DFT results

interstitial Cl near the interface of SiO2 on Si3N4, 2.5 Å into the amorphous SiO2 from interface 2, bonded to 1 N at charge +1, bonded to 1 Si at charge -1 by HSE06 (remark: one site in one model; shallow levels aren't counted; its depth differs with its charge) → stable charge state q at E_F = E_V (amorphous Si₃N₄) 1 e, stable charge state with the Fermi level at the conduction band minimum of a-Si₃N₄ -1 e